Q: What does HSE06 give for Mg6S5 (space group C2/m)?
A: The calculated energy band gap is 1.70 eV.